Simulation summary

Au12AgZn3 (space group P4/mmm), neutral Ag interstitial, 32-atom cell
functional: r²SCAN
maximum host-atom displacement Δr$_{max}$: 1.875 Å